Computed values

r2SCAN meta-GGA run on low-density a-InGaZnO4 (ρ = 4.75 g/cm³), O atom (bonded to 2 Ga and 1 Zn; 3.07 Å from the defect) at interstitial H (charge +1; as a hydroxyl; nearest metals Ga at 2.4 Å, In at 2.6 Å, Zn at 2.8 Å, Ga at 3.2 Å and Zn at 3.3 Å) (remark: such values missed their lab check; a learned potential made the glass) finished: nuclear quadrupole coupling constant C_Q of ¹⁷O = 3.69 MHz, electric field gradient asymmetry parameter = 0.66
ωB97M-V//r2SCAN+rVV10 run on HexSH adsorbed on α-cristobalite SiO2(101) with 2.4 OSiMe3 and 2.4 OH per nm², adsorbed as the whole molecule, 0.61 per square nanometre (remark: not checked against measurements; one of several forms of this termination) finished: adsorbate binding energy Eb (more negative = stronger binding) = -0.69 eV
r2SCAN+rVV10 run on polar orthorhombic (Pca21) HfO2, (001) film at +3% biaxial strain finished: V/N_cation = 34.57 Å^3, mean polar off-site displacement of the anion sublattice from fluorite = 0.248 Å, mean in-plane stress (tensile positive) = 12.2 GPa